Simulation summary

[r²SCAN+rVV10] NbS (P-6m2, No. 187): bulk modulus B = 194 GPa
[HSE06] Na3AlP2 (Ibam): formation enthalpy = -0.60 eV atom⁻¹